Calculations on V(Ru) (q = 0) in LaRuSn3 (Pm-3n, #223) (Ru-rich) with r2SCAN meta-GGA yield a unrelaxed formation energy of 1.53 eV and a change of net moment of 0.0 μB.

With r2SCAN meta-GGA, we obtain for a neutral N vacancy in η-Ta2N3 (Pnma) (site 4c at 0.28 0.25 0.2, N-rich) (remark: Another defect let the crystal relax to a form that is 3 meV per atom lower, so the crystal may be unstable, though in a metal so small a gain may come from the sampling of k-points) a unrelaxed formation energy of 2.28 eV and a change of net moment of 0.0 μB.